[PBEsol on HSE06 geometries] BN (space group F-43m), Cu on B's site, charge 0, spin 1, about C2v symmetry, nucleus: Cu with 4 N at 1.79 to 1.82 Å, part of the defect and with the most spin (remark: transition-metal guests' couplings missed their lab check; much of the isotropic part may be the PAW potential's error; the orbital term is left out, and may be large): isotropic ⁶³Cu HFCC = -81.5 MHz
[RPBE//rev-vdW-DF2] reaction IrO(Cp)* → IrO* + (Cp)* on Ir(100) (remark: this method puts whole depositions too far uphill; an adsorbate's ring lies on the surface, and has nearly left its metal): ΔEr (each adsorbed species calculated separately) = -1.43 eV
[HSE] bixbyite In2O3, nearest-neighbor Zn_In–Ga_In pair, charge 0, spin 1/2, on the In site with 6 O at a mean 2.18 Å and the In site with 6 O at a mean 2.19 Å, about C1 symmetry, nucleus: In with 6 O at 2.13 to 2.27 Å, 4.83 Å from the atom with the most spin (remark: a lower, rearranged state exists; the isotropic part lacks core polarization): A_iso(¹¹⁵In) = -27.4 MHz, b(¹¹⁵In) (A∥ = a + 2b) = 1.15 MHz
[HSE] an O vacancy in amorphous In-W oxide (In:W = 14:1), mean over sites (remark: a learned potential made the glass; not checked against measurements; the RPA puts such levels lower in energy; single trapped electrons weren't searched, and may be lower in hybrids; some of its traps are shallow in r2SCAN, and may ionise in a larger cell; leaves out sites that trap nothing; at some sites another trap is over 1 eV lower): (+2/0) CTL below the CBM = -0.62 eV, energy of the conduction band minimum relative to the (+2/0) transition level, after any downhill hop at each charge = -0.75 eV, +2/0 thermodynamic charge-state transition level below the conduction band minimum, one site for both charges = -0.23 eV